Computed values

(100)-oriented GeMnPr surface (space group P4/nmm), 4.0 Å film by r²SCAN (remark: doubtful: the cell isn't fully relaxed) -> computed bandgap energy 0.00 eV
(100)-oriented Al₂AsP surface (space group Pca2₁), 6.8 Å film by mTASK -> computed bandgap energy 2.97 eV